DFT results

InAs (indium arsenide) in P4_2/mnm, no. 136, (001) facet, thickness t = 6.5 Å
functional: rSCAN
remark: doubtful: it includes the strain energy of another functional's geometry
surface energy γ: 0.57 J m⁻²
experiment: InAs (F-43m): surface energy 0.43 J/m² (single crystal, (110) face, indentation)

(11-20) layered hexagonal MgMoN2 surface, thickness t = 7.2 Å
functional: DFT (LDA)
remark: doubtful: it includes the strain energy of another functional's geometry
surface energy γ: 3.61 J m⁻²

SnGe13 in Imm2, no. 44, neutral Sn antisite on the Ge site (Sn_Ge) (site 6 of 7), in the germanium-rich limit, using a cell of 28 atoms
functional: BEEF-vdW
remark: doubtful: it includes the strain energy of another functional's geometry
formation enthalpy: 0.03 eV

InGaO3 in Cmc21
functional: r2SCAN+D3(BJ)
optical transition energy (median): 9.213 eV

CsLaTe2 in R3m, no. 160
functional: SG4
remark: doubtful: it includes the strain energy of another functional's geometry
ΔH_f: -1.39 eV per atom

Ba2Pd4Zn3Ga in P-4m2, no. 115
functional: DFT-r2SCAN
DOS within ~0.4 eV of E_F: 0.423 states/eV per atom

TaW3S4Se4 in Pmm2, no. 25, neutral Se antisite on the S site (Se_S) (next to 1 Ta and 2 W), supercell size: 24 atoms
functional: DFT (LDA)
DOS within ~0.4 eV of E_F: 0.280 states/eV per atom

rock-salt NbC in Fm-3m, N substituting for C, 1 in 27
functional: r2SCAN+D3(BJ)-ATM
DOS within ~0.4 eV of E_F: 0.350 states/eV per atom

(111) Sc3Ga surface in Pm-3m, no. 221, thickness t = 10.0 Å
functional: DFT-PBEsol
vacuum work function: 3.76 eV

La2CoZnBi in P4/mmm, neutral Bi-on-Co antisite, 30-atom cell
functional: DFT-HSE06
DOS within ~0.4 eV of E_F: 0.302 states/eV per atom

Zr2Cu2Si2AsP in P4mm, neutral P vacancy, 32-atom cell
functional: DFT-r2SCAN
DOS within ~0.4 eV of E_F: 0.215 states/eV per atom

Bi2Sb2STe5 in P2/m, sheet, 2 layers
functional: HSE06+D3
theoretical direct gap E_g,dir: 0.861 eV
directionally averaged hole effective mass (harmonic mean): 0.564 m₀